DFT (PBEsol) gives Ra₂LaPO₆ in Fm3̄m, No. 225 a Debye temperature from elastic constants of 403.6 K.
DFT (LDA) predicts that K₃InBr₄ in I4/mmm, No. 139 has a Debye temperature from elastic constants of 165.3 K.
DFT (PBEsol) predicts that HfTa2Ge2Si4 in C222 has a Debye temperature from elastic constants of 489.5 K.
DFT (PBEsol) gives HfTi₄Mn in C2/m, No. 12 a Debye temperature from elastic constants of 383.4 K.